DFT results

1. AgZn2AlTe4 (space group I-42m): DD-r2SCANH with spin-orbit coupling calculated electronic band gap 2.10 eV